At the r2SCAN+rVV10//rev-vdW-DF2 level, the reaction Al(CH3CH(CH2)CH3)2(EtCp)* → Al(CH3CH(CH2)CH3)(EtCp)* + CH3CH(CH2)CH3* on Al-terminated Ni2Al3(10-11) (remark: the same calculation in rev-vdW-DF2 missed its lab check; an adsorbate's ring lies on the surface, and has nearly left its metal; the barrier may be too low, as DFT didn't follow the whole path) shows a transition-state energy relative to the adsorbed reactant of 0.59 eV.
According to rev-vdW-DF2, N$_{2}$H$_{4}$(a) → NH$_{2}$NH(a) + H(a) on the Rh(100) facet (remark: this method missed its lab check) has a transition-state energy relative to the adsorbed reactant of 0.78 eV and a TS energy vs. gas-phase reactant of -0.90 eV.
At the rev-vdW-DF2 level, N$_{2}$H$_{4}$* → NH$_{2}$NH* + H* on Ru(0001) precovered with 5.9 O/nm² (surface cell area 1.02 nm²) (remark: this method missed its lab check on clean surfaces' barriers) shows a transition-state energy relative to the adsorbed reactant of 1.07 eV, a reverse barrier referenced to the products adsorbed separately of 1.30 eV and a transition-state energy relative to that on the clean surface, both referenced to the gas phase of 0.08 eV.
At the RPBE//rev-vdW-DF2 level, the reaction CNH2* → NH2* + C* on Sc/Si-terminated ScSi(010) (axes c < a < b) shows a transition-state energy relative to the adsorbed reactant of 0.76 eV.
At the r2SCAN+rVV10//rev-vdW-DF2 level, the bond-breaking step HCOOH* → COOH* + hydrogen adatom on molybdenum (110) with a preadsorbed (CH$_{3}$)$_{3}$CN density of 1.7 nm⁻² (surface cell area 1.75 nm²) (remark: the same calculation in rev-vdW-DF2 missed its lab check on clean surfaces' barriers) shows a transition-state energy relative to the adsorbed reactant of 0.34 eV and a reverse barrier referenced to the products adsorbed separately of 0.94 eV.
At the r2SCAN+rVV10//rev-vdW-DF2 level, the AlH$_{2}$Br* → AlHBr* + H* step on Al-terminated D0₂₃-ZrAl$_{3}$(110) (remark: the same calculation in rev-vdW-DF2 missed its lab check) shows a transition-state energy relative to the adsorbed reactant of 0.42 eV and a TS energy vs. gas-phase reactant of -2.04 eV.
According to optB88-vdW//rev-vdW-DF2, the reaction Mo((CH3)3CN)2(N(CH3)2)2* → Mo(CH3C(CH2)(CH3)N)((CH3)3CN)(N(CH3)2)2* + H* on Si-terminated tetragonal MoSi2(112) precovered with 4.8 CH3 per nm² (surface cell area 1.65 nm²) (remark: the same calculation in rev-vdW-DF2 missed its lab check on clean surfaces' barriers; the surface itself rearranges; the layer rearranges into a higher form than its reference, and a lower one may exist) has a transition-state energy relative to the adsorbed reactant of 2.72 eV and a TS energy vs. gas-phase reactant of 1.85 eV.
At the rev-vdW-DF2 level, the reaction Hf(NH3)Br2* → HfBr2* + NH3* on Hf/N-terminated HfN(100) (remark: this method missed its lab check) shows a transition-state energy relative to the adsorbed reactant of 0.74 eV.
According to rev-vdW-DF2, N$_{2}$H$_{4}$* dissociation to 2 NH$_{2}$* on the Ir(111) surface covered with 7.8 CO per nm² (surface cell area 1.03 nm²) (remark: this method missed its lab check on clean surfaces' barriers; the layer rearranges into a higher form than its reference, and a lower one may exist; the saddle is mainly another motion than the bond's breaking) has a transition-state energy relative to the adsorbed reactant of 0.72 eV, a reverse barrier referenced to the products adsorbed separately of 1.41 eV and a transition-state energy relative to that on the clean surface, both referenced to the gas phase of 0.72 eV.
According to RPBE//rev-vdW-DF2, the reaction Zr(CH3O)* → Zr* + CH3O* on Si-terminated ZrSi2(021) (axes c < a < b) (remark: a much lower path may exist) has a transition-state energy relative to the adsorbed reactant of 1.94 eV.
According to optB88-vdW//rev-vdW-DF2, the surface step Al(C₂H₅)Cl₂* → AlCl₂* + C₂H₅* on aluminum/copper-terminated η2-CuAl(001), cell axes b < c < a (remark: the same calculation in rev-vdW-DF2 missed its lab check) has a transition-state energy relative to the adsorbed reactant of 0.62 eV and a TS energy vs. gas-phase reactant of -1.60 eV.
According to RPBE//rev-vdW-DF2, the reaction Ni(tmeda)* → Ni* + tmeda* on Si-terminated NiSi2(111) precovered with 5.2 Cl per nm² (1.15 nm² cell, tmeda: tetramethylethylenediamine) (remark: the top lies below the separated reactants or products) has a transition-state energy relative to the adsorbed reactant of 0.34 eV, a reverse barrier referenced to the products adsorbed separately of -0.19 eV and a transition-state energy relative to that on the clean surface, both referenced to the gas phase of -0.28 eV.